Simulation summary

## Ti₈Ge₂Sb [C2/m]
r²SCAN results
Ti 3d orbital occupancy per atom: 3.0
barycentre of the filled part of the Ti 3d band referenced to the Fermi energy: -1.44 eV
Ge 4s orbital occupancy per atom: 1.4
barycentre of the filled part of the Ge 4s band referenced to the Fermi energy: -9.34 eV
Ge 4p orbital occupancy per atom: 3.3
barycentre of the filled part of the Ge 4p band referenced to the Fermi energy: -3.27 eV

## ScIrPtSn [F4̄3m]
r²SCAN results
Sc 3d orbital occupancy per atom: 1.9
barycentre of the filled part of the Sc 3d band referenced to the Fermi energy: -3.17 eV
Ir 5d orbital occupancy per atom: 8.2
barycentre of the filled part of the Ir 5d band referenced to the Fermi energy: -2.80 eV
Pt 5d orbital occupancy per atom: 9.1
barycentre of the filled part of the Pt 5d band referenced to the Fermi energy: -3.87 eV

## Zr₉Pd₁₁ [I4/m]
r²SCAN results
Zr 4d orbital occupancy per atom: 2.9
barycentre of the filled part of the Zr 4d band referenced to the Fermi energy: -2.57 eV
Pd 4d orbital occupancy per atom: 9.2
barycentre of the filled part of the Pd 4d band referenced to the Fermi energy: -3.86 eV

## Cu₄Si [I4/m]
r²SCAN results
Cu 3d orbital occupancy per atom: 9.7
barycentre of the filled part of the Cu 3d band referenced to the Fermi energy: -3.56 eV
Si 3p orbital occupancy per atom: 3.5
barycentre of the filled part of the Si 3p band referenced to the Fermi energy: -4.61 eV

## Sr4InGa3 [Pmm2]
r²SCAN results
In 5s orbital occupancy per atom: 1.4
barycentre of the filled part of the In 5s band referenced to the Fermi energy: -5.19 eV
In 5p orbital occupancy per atom: 2.8
barycentre of the filled part of the In 5p band referenced to the Fermi energy: -1.32 eV
Ga 4s orbital occupancy per atom: 1.4
barycentre of the filled part of the Ga 4s band referenced to the Fermi energy: -5.81 eV

## Ca2Rh2Zn15 [R-3m]
r²SCAN results
Rh 4d orbital occupancy per atom: 8.8
barycentre of the filled part of the Rh 4d band referenced to the Fermi energy: -2.08 eV
Zn 3d orbital occupancy per atom: 10
barycentre of the filled part of the Zn 3d band referenced to the Fermi energy: -7.62 eV

## Y5CuPb3 [P63/mcm]
r²SCAN results
Pb 6p orbital occupancy per atom: 3.2
barycentre of the filled part of the Pb 6p band referenced to the Fermi energy: -2.12 eV

## BaWN3 [P1]
r²SCAN results
Ba 5p orbital occupancy per atom: 5.9
occupied Ba 5p band centre relative to the VBM: -12.08 eV
W 5d orbital occupancy per atom: 3.6
occupied W 5d band centre relative to the VBM: -4.13 eV
N 2p orbital occupancy per atom: 4.0
occupied N 2p band centre relative to the VBM: -3.26 eV

## SrHCl₃ [P2₁/c]
r²SCAN results
H 1s orbital occupancy per atom: 0.5
occupied H 1s band centre relative to the VBM: -5.15 eV
Cl 3p orbital occupancy per atom: 5.7
occupied Cl 3p band centre relative to the VBM: -1.22 eV

## alpha-Li₄Zn(PO₄)₂
r²SCAN results
Zn 3d orbital occupancy per atom: 9.9
occupied Zn 3d band centre relative to the VBM: -3.75 eV
P 3p orbital occupancy per atom: 1.1
occupied P 3p band centre relative to the VBM: -4.78 eV
O 2p orbital occupancy per atom: 5.2
occupied O 2p band centre relative to the VBM: -2.51 eV

## KC₂N₃ (potassium dicyanamide) [P2₁/c]
r²SCAN results
K 3p orbital occupancy per atom: 6.0
occupied K 3p band centre relative to the VBM: -11.92 eV
C 2p orbital occupancy per atom: 2.0
occupied C 2p band centre relative to the VBM: -5.15 eV
N 2p orbital occupancy per atom: 3.8
occupied N 2p band centre relative to the VBM: -3.02 eV

## Sc₄Ga₂O [I4/mmm]
r²SCAN results
Sc 3d orbital occupancy per atom: 1.7
barycentre of the filled part of the Sc 3d band referenced to the Fermi energy: -2.20 eV
Ga 4s orbital occupancy per atom: 1.3
barycentre of the filled part of the Ga 4s band referenced to the Fermi energy: -6.44 eV
Ga 4p orbital occupancy per atom: 2.8
barycentre of the filled part of the Ga 4p band referenced to the Fermi energy: -1.77 eV